DFT results

According to r2SCAN+U, Mg2CrTa2O8 (space group P-1) has a shear modulus of 62 GPa and a Young's modulus of 160 GPa. According to r2SCAN+U, K2NiF5 (space group Pnma) has a shear modulus of 23 GPa and a Young's modulus of 60 GPa.